Computed values

compound	symmetry	theory	remark	ω_max(Γ) [1/cm]
SrAu3Ga2	No. 191	AM05	without LO-TO splitting	216
UIrSb	F-43m	BEEF-vdW	without LO-TO splitting	144
Cs2CuRhF6	No. 225	LDA+U	without LO-TO splitting	457
RhAg2Cu3	No. 156	MACE-MPA-0 (machine-learned potential)	without LO-TO splitting	207
Re5Fe3	No. 65	r2SCAN	without LO-TO splitting	238
Cr2Hf2C3	No. 160	PET-OMat-S (machine-learned potential)	without LO-TO splitting	655
Pt7Ge3Si	P-6m2	SevenNet-l3i5 (machine-learned potential)	without LO-TO splitting	338
RePt3	No. 194	HSE06	without LO-TO splitting	192